reaction 3 Mo(PF3)6(g) + 2 SiH2Cl2(g) → Mo3Si(s) + SiCl4(g) + 18 PF3(g) + 2 H2(g); ωB97M(2) with measured sublimation enthalpies and rev-vdW-DF2's formation energy of the solid (remark: the same calculation in ωB97M-V missed its lab check); ΔH_r at 298 K 7.60 eV
t-ZrO2 (space group P42/nmc) with 12.5% Ce placed in adjacent cation planes in turn, the planes perpendicular to b of the polar phase, supercell of Zr28Ce4O64, σ_ij = 0 for all components; r2SCAN+rVV10 (remark: not checked against measurements); Hill-averaged bulk modulus 189 GPa; VRH shear modulus 73 GPa
gaseous trimethylaluminium (AlMe3), Al atom (bonded to 3 C), isolated molecule; RPBE ΔSCF on r2SCAN+rVV10 geometries (remark: its lab check passed, but lacked some of these elements; its calibration, in a metal, may not carry over); Al 2p3/2 XPS binding energy on the vacuum scale with single-line experimental calibration 79.28 eV
gas-phase dissociative electron attachment e⁻ + Co(CO)(NO)(CNMe) → Co(CO)(CNMe)⁻ + NO, CNMe: methyl isocyanide; PBE0-D3(BJ)//ωB97X-D3(BJ) (remark: not checked against measurements; a ground state's spin is unsure); minimum energy thermochemically required for the reaction at 0 K 1.15 eV